DFT results

crystal & system & method & energy relative to the unstrained cell [meV/atom] & mean in-plane stress, positive in tension [GPa] \\
\hline
NaCl-type BaSe & (001) in-plane biaxial strain of +1.5% & PET-OMAD-S (machine-learned potential) & 4.554 & 1.311 \\